First-principles data

α-quartz SiO2(0001) with 9.7 F per nm², recoil ejection of SiF2 from the surface, 17.83 eV recoil of SiF₂ as a whole along the outward surface normal, 2 Si-O bonds to the surface, Si 1.29 Å below the highest atom, 1.44 nm² cell, 0 K, single trajectory, departing fragment = kicked atoms plus any ligands still attached, minus any atoms that broke away; r²SCAN molecular dynamics (remark: may be off, as the trajectory didn't conserve energy well); rise of the departing fragment (at 235.35 fs): 3.50 Å; rise of the departing fragment (at 295.35 fs): 4.00 Å; rise of the departing fragment (at 361.56 fs): 4.52 Å
clean Si(100)-p(2×2) buckled-dimer surface after addition of 16.9 F atoms per nm², recoil ejection of F from the surface, kick along the outward normal to the F atom, which has 1 F-Si bond to the surface and is outermost, 1.18 nm² cell at 0 K, one trajectory after a recoil of 4.419 eV, the departing fragment being the kicked atoms with any ligands that hung on them, less any that have broken away; r²SCAN molecular dynamics (remark: may be off, as the trajectory didn't conserve energy well); rise of the departing fragment (at 241.64 fs): 3.54 Å; rise of the departing fragment (at 287.51 fs): 4.02 Å
a-HfO₂, initially bare, with O swapped for 2 Br at 0.8 nm⁻², recoil ejection of Hf from the surface, kick along the outward normal to the Hf atom, which has 5 Hf-O and 1 Hf-Br bonds to the surface and lies 1.65 Å below the highest atom, 1.19 nm² cell at 0 K, one trajectory after a recoil of 19.2 eV, the departing fragment being the kicked atoms with any ligands that hung on them, less any that have broken away; r²SCAN molecular dynamics (remark: a learned potential made the glass); rise of the departing fragment (at 13.1 fs): 0.58 Å; rise of the departing fragment (at 23.93 fs): 1.03 Å; rise of the departing fragment (at 38.11 fs): 1.56 Å; rise of the departing fragment (at 50.96 fs): 2.01 Å; rise of the departing fragment (at 67.31 fs): 2.54 Å; rise of the departing fragment (at 85.09 fs): 3.03 Å
β-Si3N4(0001) with 6.0 NH2 and 6.0 NH per nm², then modified (NH2 replaced by Cl: 0.7 per nm²), recoil ejection of SiCl from the surface, 37.37 eV recoil of SiCl as a whole along the outward surface normal, 3 Si-N bonds to the surface, Si 2.30 Å below the highest atom, 1.50 nm² cell, 0 K, single trajectory, departing fragment = kicked atoms plus any ligands still attached, minus any atoms that broke away; r²SCAN molecular dynamics; rise of the departing fragment (at 5.08 fs): 0.53 Å; rise of the departing fragment (at 10.23 fs): 1.05 Å; rise of the departing fragment (at 15.46 fs): 1.53 Å; rise of the departing fragment (at 21.62 fs): 2.07 Å; rise of the departing fragment (at 26.93 fs): 2.52 Å; rise of the departing fragment (at 33.24 fs): 3.03 Å